First-principles data

formula & symmetry & functional & result \\
\hline
Tb5NiPb3 & P63/mcm, no. 193 & r2SCAN & volume-specific absorption cross-section σ_abs/V of a small sphere in H₂O (400–700 nm) 16 μm²/μm³; volume-specific absorption cross-section σ_abs/V of a small sphere in H₂O (700–1350 nm) 6.4 μm²/μm³ \\
Hf3Mo2Pd & Cmmm, no. 65 & r2SCAN & Pd quadrupolar coupling constant CQ (absolute value) 160 MHz; highest Pd NQR frequency 47.5 MHz \\